{"compound": "interstitial Ag in amorphous GeSe", "system": "+1 charge state, average over supercells", "method": "r²SCAN", "remark": "a learned potential made the glass", "Bader charge of Ag (at the start of migration) [e]": 0.33, "net spin moment (at the start of migration) [μB]": 0.0, "distance from Ag to its nearest atom (at the start of migration) [Å]": 2.58, "strain energy of the glass (at the start of migration) [eV]": 0.26}
{"compound": "Ge", "system": "silver at a substitutional site, at the measured lattice, charge +1, atom: Ag with 4 Ge at 2.43 to 2.50 Å, part of the defect", "method": "r²SCAN", "remark": "the ground state's spin is unsure", "Bader charge of Ag (ground state) [e]": -0.24}
{"compound": "RhAl", "space_group": "Pm-3m", "system": "Ag migration by the vacancy mechanism, on Rh's site, paired with a vacancy of Rh", "method": "r²SCAN", "Bader charge of Ag (at the transition state) [e]": -1.14, "magnetic moment of Ag (at the transition state) [μB]": 0, "relaxation volume (at the transition state) [Å³]": 7.7, "shortest Ag-Al distance (at the transition state) [Å]": 2.62, "shortest Ag-Rh distance (at the transition state) [Å]": 2.95}
{"compound": "ZrC", "space_group": "Fm-3m, #225", "system": "substitutional silver impurity at the carbon site", "method": "r²SCAN", "Bader charge of Ag [e]": -0.86, "magnetic moment of Ag [μB]": 0, "relaxation volume [Å³]": 16.1, "shortest Ag-Zr distance [Å]": 2.60, "shortest Ag-C distance [Å]": 3.33}
{"compound": "ZnO", "system": "substitutional fluorine impurity at the oxygen site next to a substitutional silver impurity at the zinc site, charge 0, atom: Ag with 3 O at 2.23 Å and 1 F at 2.55 Å, part of the defect", "method": "r²SCAN", "Bader charge of Ag (ground state) [e]": 0.55}